DFT results

- short-circuited TaC(111)/Pca2_1-Hf₀.₅Zr₀.₅O₂(001)/TaC(111) heterostructure with each electrode terminated by its Ta plane, 8 cation planes thick, ordered alloy, rock-salt TaC strained to fit the film, abrupt single-domain model, polarization counted from cubic fluorite, polarized from bottom to top, with one O moved from the film's outermost layer into the electrode at the bottom interface, one per 79 Å², neutral cell: PBEsol on r2SCAN+rVV10 geometries (remark: the same calculation in r2SCAN+rVV10 missed its lab check) energy to transfer that O atom into the electrode 6.99 eV
- Cr/o-Hf₀.₅Zr₀.₅O₂/Cr stack in short circuit ((001)-oriented Pca2_1 film, (110)-oriented metal), 8 cation planes thick, ordered alloy, bcc Cr strained to fit the film, abrupt single-domain model, polarization counted from cubic fluorite, polarized from bottom to top, with one O moved from the film's outermost layer into the electrode at the bottom interface, one per 79 Å², neutral cell: RPBE on r2SCAN+rVV10 geometries (remark: the same calculation in r2SCAN+rVV10 missed its lab check; the electrode is strained by up to 5.4%) energy to transfer that O atom into the electrode 2.99 eV
- short-circuited IrO₂(100)/Pca2_1-ZrO₂(001)/IrO₂(100) heterostructure with each electrode terminated by its O plane, 8 cation planes thick, rutile IrO2 strained to fit the film, single domain, polarization counted from cubic fluorite, polarized from bottom to top, with one O moved from the film's outermost layer into the electrode at the bottom interface, one per 80 Å², neutral cell: PBEsol with a finer k-mesh on r2SCAN+rVV10 geometries (remark: the same calculation in r2SCAN+rVV10 missed its lab check; an electrode reconstructed; the film didn't stay uniform, so its phase and any polarization are only the starting ones) energy to transfer that O atom into the electrode 5.56 eV
- Mo/o-HfO₂/Mo stack in short circuit ((001)-oriented Pca2_1 film, (110)-oriented metal), 8 cation planes thick, bcc Mo strained to fit the film, abrupt single-domain model, polarization counted from cubic fluorite, polarized from bottom to top, with one O moved from the film's outermost layer into the electrode at the bottom interface, one per 79 Å², neutral cell: r2SCAN+rVV10 (remark: this method missed its lab check) energy to transfer that O atom into the electrode 3.02 eV
- Ag/o-Hf₀.₅Zr₀.₅O₂/Ag stack in short circuit ((001)-oriented Pca2_1 film, (111)-oriented metal), 8 cation planes thick, ordered alloy, fcc Ag strained to fit the film, abrupt single-domain model, polarization counted from cubic fluorite, polarized from bottom to top, with one O moved from the film's outermost layer into the electrode at the bottom interface, one per 79 Å², neutral cell: PBEsol with a finer k-mesh on r2SCAN+rVV10 geometries (remark: the same calculation in r2SCAN+rVV10 missed its lab check) energy to transfer that O atom into the electrode 2.99 eV
- Cu/o-Hf₀.₅Zr₀.₅O₂/Cu stack in short circuit ((001)-oriented Pca2_1 film, (111)-oriented metal), 8 cation planes thick, ordered alloy, fcc Cu strained to fit the film, abrupt single-domain model, polarization counted from cubic fluorite, polarized from bottom to top, with one O moved from the film's outermost layer into the electrode at the bottom interface, one per 79 Å², neutral cell: PBEsol on r2SCAN+rVV10 geometries (remark: the same calculation in r2SCAN+rVV10 missed its lab check; the moved atom left the layer that it was put in; includes the electrode's rearranging) energy to transfer that O atom into the electrode 0.38 eV